{"formula": "a rearranged form of amorphous HfO2 with F, after adsorbing 1.7 HF per nm²", "case": "1.20 nm² cell", "xc": "r2SCAN+rVV10", "remark": "a rebuilt layer, which a real surface needn't reach; from a provisional projection; one patch of a glass that a learned potential made", "⟨ICOHP⟩ before modification (intact back bonds to F and O, surface Hf receiving 1 added F) [eV]": -5.05, "mean back-bond ICOHP after the modification step for surface hafnium bearing 1 added F (intact bonds to fluorine and oxygen only) [eV]": -5.08}